formula & symmetry & case & functional & remark & result \\
\hline
ordered Ga$_{0.25}$Al$_{0.75}$P & Pmm2 & - & GAM & - & wavenumber of the lowest-lying optical phonon at the Brillouin zone centre (negative if imaginary) 103.8 1/cm; average electronic part of the relative permittivity 7.802; direction-averaged n(0) 2.793 \\
K2LiMnH6 & P-3m1 & - & LDA & - & wavenumber of the lowest-lying optical phonon at the Brillouin zone centre (negative if imaginary) 84.40 1/cm \\
Ta3W4 & R3m & - & EAM (force field) & - & wavenumber of the lowest-lying optical phonon at the Brillouin zone centre (negative if imaginary) 109.5 1/cm \\
As1 Ba4 O8 Y1 & Cmmm & - & SevenNet-0 (machine-learned potential) & - & wavenumber of the lowest-lying optical phonon at the Brillouin zone centre (negative if imaginary) 58.13 1/cm \\
La1 Ni2 O6 Ta1 & R3 & - & GGA-PBEsol & - & wavenumber of the lowest-lying optical phonon at the Brillouin zone centre (negative if imaginary) 113.0 1/cm \\
C6 Mo2 Si3 Zr1 & P3m1 & - & PET-OMat-S (machine-learned potential) & - & wavenumber of the lowest-lying optical phonon at the Brillouin zone centre (negative if imaginary) 22.45 1/cm \\
Al2 B2 Cr1 Nb3 & P3m1 & - & PET-OMat-S (machine-learned potential) & - & wavenumber of the lowest-lying optical phonon at the Brillouin zone centre (negative if imaginary) 87.52 1/cm \\
La1 Li2 Na1 P2 & P$\bar{3}$m1 & - & PET-OMAD-S (machine-learned potential) & - & wavenumber of the lowest-lying optical phonon at the Brillouin zone centre (negative if imaginary) 117.2 1/cm \\
B1 Mg3 N3 & P4/mmm & - & SOGGA11 & - & wavenumber of the lowest-lying optical phonon at the Brillouin zone centre (negative if imaginary) 142.3 1/cm \\
Cd4 S2 Se1 Te1 & P3m1 & uniaxially strained by -3% along [0001], zero transverse strain & r²SCAN & - & wavenumber of the lowest-lying optical phonon at the Brillouin zone centre (negative if imaginary) 21.74 1/cm \\
O6 Ru1 Sr2 Zn1 & C2/m & - & CHGNet 0.3.0 (machine-learned potential) & - & wavenumber of the lowest-lying optical phonon at the Brillouin zone centre (negative if imaginary) 61.93 1/cm \\
ScMnSn & Pnma & - & PET-OMat-S (machine-learned potential) & - & wavenumber of the lowest-lying optical phonon at the Brillouin zone centre (negative if imaginary) 58.89 1/cm \\
UCo4In & F-43m & - & PET-OMat-S (machine-learned potential) & - & wavenumber of the lowest-lying optical phonon at the Brillouin zone centre (negative if imaginary) 52.41 1/cm \\
Li1 Se3 Ta1 & Pnma & - & MACE-MPA-0+D3(BJ) (machine-learned potential) & doubtful: it relaxed to a cell whose proportions differ from the given one's by over 8% & wavenumber of the lowest-lying optical phonon at the Brillouin zone centre (negative if imaginary) -76.31 1/cm \\
SrRh4P3 & P4/mmm & - & GGA-PBEsol & - & wavenumber of the lowest-lying optical phonon at the Brillouin zone centre (negative if imaginary) 76.39 1/cm \\
Co7 V5 & C2/m & - & PET-OMat-S (machine-learned potential) & - & wavenumber of the lowest-lying optical phonon at the Brillouin zone centre (negative if imaginary) 89.76 1/cm \\
Cl8 K2 Mg2 Pd1 & C2/m & - & GGA-PBEsol & - & wavenumber of the lowest-lying optical phonon at the Brillouin zone centre (negative if imaginary) -94.35 1/cm \\
Ti2SiN & R-3m & - & HSE06 & - & wavenumber of the lowest-lying optical phonon at the Brillouin zone centre (negative if imaginary) 173.3 1/cm \\
Al2 Ga1 Ge1 Pt1 Sc3 Sn1 & Ima2 & - & PET-OMat-S (machine-learned potential) & - & wavenumber of the lowest-lying optical phonon at the Brillouin zone centre (negative if imaginary) 61.99 1/cm \\
C1 Ge6 Pb5 & Pm & - & PET-OMAD-S (machine-learned potential) & doubtful: it relaxed to a cell whose proportions differ from the given one's by over 8% & wavenumber of the lowest-lying optical phonon at the Brillouin zone centre (negative if imaginary) 19.48 1/cm \\
Cu2 Hg1 S4 Si1 & I$\bar{4}$2m & - & GGA-PBEsol & - & wavenumber of the lowest-lying optical phonon at the Brillouin zone centre (negative if imaginary) 44.25 1/cm \\
Co2 Hf2 In1 Ir2 Si1 & P$\bar{4}$m2 & - & PET-OMat-S (machine-learned potential) & - & wavenumber of the lowest-lying optical phonon at the Brillouin zone centre (negative if imaginary) 56.30 1/cm \\
Rb2PdS2 & Cmc21 & - & GGA-PBEsol & - & wavenumber of the lowest-lying optical phonon at the Brillouin zone centre (negative if imaginary) 18.14 1/cm \\
N2 O1 Zr2 & I4/mmm & (100)-plane biaxial strain: +3%, cell clamped out of plane & GGA-PBEsol & - & wavenumber of the lowest-lying optical phonon at the Brillouin zone centre (negative if imaginary) 194.0 1/cm; average electronic part of the relative permittivity 5.934; direction-averaged n(0) 2.436 \\